Simulation summary

orthorhombic RhSmGe in Pnma, #62 by r2SCAN -> a-axis resistivity at 300 K 92 micro-ohm cm, 300 K resistivity in the b direction 57 micro-ohm cm, c-axis resistivity at 300 K 82 micro-ohm cm
C14 CeOs2 in P63/mmc by PBEsol + spin-orbit coupling -> a-axis resistivity at 300 K 140 micro-ohm cm, c-axis resistivity at 300 K 72 micro-ohm cm
hexagonal AlNiTb in P-62m, #189 by r2SCAN -> a-axis resistivity at 300 K 75 micro-ohm cm, c-axis resistivity at 300 K 26 micro-ohm cm
trigonal SnInSb in P3m1, #156 by PBEsol + spin-orbit coupling -> a-axis resistivity at 300 K 20 micro-ohm cm, c-axis resistivity at 300 K 18 micro-ohm cm
V<sub>2</sub>CAs MAX phase by r2SCAN -> a-axis resistivity at 300 K 35 micro-ohm cm, c-axis resistivity at 300 K 22 micro-ohm cm [measured: resistivity 64 μΩ cm (211 MAX phase, 300 K), resistivity 130 μΩ cm (300 K)]
CaFe4Al8 in I4/mmm by PBEsol -> a-axis resistivity at 300 K 19 micro-ohm cm, c-axis resistivity at 300 K 37 micro-ohm cm
tetragonal RhLi<sub>4</sub>H<sub>4</sub> in I4/m, #87 by r2SCAN -> a-axis resistivity at 300 K 22 micro-ohm cm, c-axis resistivity at 300 K 9.8 micro-ohm cm
SrPtIn6 in P4/mmm by PBEsol + spin-orbit coupling -> a-axis resistivity at 300 K 17 micro-ohm cm, c-axis resistivity at 300 K 33 micro-ohm cm
hexagonal Bi<sub>2</sub>CuZr<sub>6</sub> in P-62m, #189 by r2SCAN -> a-axis resistivity at 300 K 140 micro-ohm cm, c-axis resistivity at 300 K 29 micro-ohm cm
tetragonal Ni<sub>4</sub>YAs<sub>2</sub> in P4<sub>2</sub>/mnm, #136 by r2SCAN -> a-axis resistivity at 300 K 57 micro-ohm cm, c-axis resistivity at 300 K 26 micro-ohm cm
hexagonal Ti<sub>3</sub>S<sub>4</sub> in P6<sub>3</sub>/m, #176 by r2SCAN -> a-axis resistivity at 300 K 59 micro-ohm cm, c-axis resistivity at 300 K 110 micro-ohm cm
tetragonal Pd<sub>2</sub>YGe<sub>2</sub> in I4/mmm, #139 by r2SCAN -> a-axis resistivity at 300 K 31 micro-ohm cm, c-axis resistivity at 300 K 12 micro-ohm cm
hexagonal Y<sub>5</sub>Ge<sub>3</sub> in P6<sub>3</sub>/mcm, #193 by r2SCAN -> a-axis resistivity at 300 K 130 micro-ohm cm, c-axis resistivity at 300 K 120 micro-ohm cm [measured: resistivity 130 μΩ cm (298 K)]
hexagonal TaYB<sub>4</sub> in P6/mmm, #191 by PBEsol + spin-orbit coupling -> a-axis resistivity at 300 K 7.1 micro-ohm cm, c-axis resistivity at 300 K 14 micro-ohm cm
orthorhombic Pd<sub>2</sub>YSi in Pnma, #62 by r2SCAN -> a-axis resistivity at 300 K 72 micro-ohm cm, 300 K resistivity in the b direction 44 micro-ohm cm, c-axis resistivity at 300 K 98 micro-ohm cm
alpha-ditantalum carbide by PBEsol + spin-orbit coupling -> a-axis resistivity at 300 K 31 micro-ohm cm, c-axis resistivity at 300 K 23 micro-ohm cm [measured: resistivity 49 μΩ cm (293 K)]